Simulation summary

We ran DFT (r2SCAN) on a (10-14) slab of ScHf3Co8 [#160] and found that its surface energy is 2.49 J/m2.
When CaMn2As2 [#164] is calculated with r²SCAN, quasi-harmonic to first order, the mean linear thermal expansion at 300 K by r2SCAN is 12.8 10⁻⁶/K, the mean linear thermal expansion from 300 to 1000 K by r2SCAN is 13.4 10⁻⁶/K, the mean Grüneisen parameter at 300 K by r2SCAN is 1.22 and the thermal pressure coefficient at 300 K by r2SCAN is 2.21 MPa/K.
When CuVF6 [#2] is calculated with Boltzmann equation in r²SCAN, the share of the lattice thermal conductivity that is tunnelling between modes at 300 K by the Boltzmann equation in r2SCAN is 9.20 % and the mean width of the phonons, as a share of their frequency, at 300 K by the Boltzmann equation in r2SCAN is 3.42 %.
We ran r²SCANh on Cs2Mg3Te4 [Ibam] and found that its net magnetic moment is 0.00 μB/atom.
We ran DFT (r2SCAN) on La2GaN3 [#15] and found that its calculated band gap is 2.09 eV.
When TiGeO4 [#65] is calculated with DFT (r2SCAN), the volume is 9.9 Å³/atom.
We ran r²SCAN+rVV10 on a (3 1 1) slab of RbBi2 [#227] and found that its surface energy is 0.33 J/m2.
As measured, MgSiN2 (Pna21) has a thermal conductivity of 21.9 W/(m K) (ceramic). We ran hybrid DFT (HSE06) on orthorhombic MgSiN2 [#33] (temperature: 300) and found that its lattice thermal conductivity along c at 300 K by the Boltzmann equation in HSE06 is 60.85 W/(m K).
We ran r²SCAN+rVV10 on Dy4SnTe3 [R-3m] (remark: 4f moments left out) and found that its net magnetic moment is 0.00 μB/atom.
We ran fully quasi-harmonic phonons in HSE06 (with r²SCAN's k-mesh correction) on Zn3Al2Te6 [R3] and found that its mean linear thermal expansion at 300 K in the full quasi-harmonic approximation by HSE06 is 10.3 10⁻⁶/K.
When Ti5CuBi3 [#193] is calculated with DFT (r2SCAN), the bulk modulus is 113 GPa.
When La4Cu3O4S4 [I-42m] is calculated with DFT (r2SCAN), the formation energy is -2.40 eV/atom.
When a (0 1 1) slab of TaMo7 [#71] is calculated with DFT (r2SCAN), the surface energy is 3.30 J/m2.
We ran r²SCAN+rVV10 on a (11-20) slab of Ta2Be3Zn [#194] and found that its surface energy is 2.88 J/m2.
We ran DFT (r2SCAN) on a (1 1 3) slab of Mn2Pd9Sb [#123] and found that its work function is 4.76 eV.
We ran DFT (r2SCAN) on AgInGeSe4 [#82] and found that its shear modulus is 17 GPa and its Young's modulus is 44 GPa.
When Ba3MgNb2O9 [#164] is calculated with r²SCAN, of the electrons alone, at long wavelengths, the birefringence is 0.033 and the refractive index is 2.119.
We ran r²SCANh on Ba3ZnTiWO9 [#156] and found that its calculated band gap is 4.13 eV.
When a (2 1 1) slab of HfNi4P2 [#136] (no spin) is calculated with DFT (r2SCAN), the surface energy is 1.83 J/m2.
We ran DFT (r2SCAN) on Zr2TiSi2 [#127] and found that its bulk modulus is 140 GPa.
When Na2OsO4 [P-62m] is calculated with r²SCAN, on the structure from r²SCANh, of the electrons alone, at long wavelengths, the refractive index in r2SCAN is 2.141 and the birefringence in r2SCAN is 0.493.
We ran DFT-PBEsol on Sc2HfN3 [#71] (wavelength: 633, thickness: 10) and found that its redness a* is 11, its yellowness b* is -25, its chroma C* is 28, its share of sunlight that a flat surface absorbs is 41 %, its transmittance of daylight through a film 10 nm thick is 90 % and its width of the hyperbolic range of photon energy is 0.00 eV.
We ran HSE06 with spin-orbit coupling where it matters, at 300 K on GaAl3N4 [Pm] and found that its density-of-states mass of the holes in HSE06 is 2.50 mₑ.
When Pr2C2H [C2/m] is calculated with DFT (r2SCAN), the volume is 17.5 Å³/atom.